Computed values

Ta4Re [I4/m] | TM | density of electronic states g(E) within roughly 0.2 eV on either side of the Fermi level: 0.803 states/eV per atom
CoFe [P-3m1] | PBEsol+DMFT (remark: not the ground state) | largest long-lived d-shell local moment in the paramagnetic state: 1.567 Bohr magnetons | maximum instantaneous local moment of a d shell: 2.313 Bohr magnetons | QP mass enhancement: 2.688
Ge3O4 [Pbam], applied [100]–[010] shear of +2.25% | HSE06 | calculated direct gap E_g,dir: 2.320 eV
Bi2GaGe [Fm-3m] | SevenNet-l3i5 (machine-learned potential) | formation energy: 0.20 eV atom⁻¹